First-principles data

monoclinic AlGaO8V2 (Cm)
functional: r²SCAN
ρ: 4.12 g/cm^3
formation energy ΔEcp relative to the most competing phases: 22 meV per atom
cohesive energy: 5.78 eV per atom

trigonal KP3Sn3 (P3m1)
functional: r²SCAN+rVV10
ρ: 4.41 g/cm^3
cohesive energy: 3.33 eV per atom
DOS at EF: 0.415 per eV per atom

BaGa2Te4 (Cccm)
functional: r²SCAN+rVV10
ρ: 5.35 g/cm^3
formation energy ΔEcp relative to the most competing phases: -47 meV per atom
cohesive energy: 3.55 eV per atom

KPd2Si2 (I4/mmm)
functional: PBEsol
ρ: 5.58 g/cm^3
DOS at EF: 0.47 per eV per atom

SrCu2O2 (I41/amd)
functional: r²SCAN+rVV10
ρ: 5.71 g/cm^3
formation energy ΔEcp relative to the most competing phases: 41 meV per atom
cohesive energy: 4.73 eV per atom
experimental value: density = 5.51 g/cm³ (single crystal, direct density measurement)

rhombohedral BBr2O3RbZn2 (R32)
functional: r²SCAN
ρ: 3.42 g/cm^3
formation energy ΔEcp relative to the most competing phases: -2 meV per atom
cohesive energy: 4.27 eV per atom

tetragonal Ag4InPdZn4 (P4mm)
functional: r²SCAN
ρ: 9.48 g/cm^3
cohesive energy: 2.51 eV per atom
DOS at EF: 0.241 per eV per atom

tetragonal InTaTi2 (P4/mmm)
functional: r²SCAN
ρ: 8.90 g/cm^3
formation energy ΔEcp relative to the most competing phases: -1 meV per atom
cohesive energy: 5.11 eV per atom
DOS at EF: 0.85 per eV per atom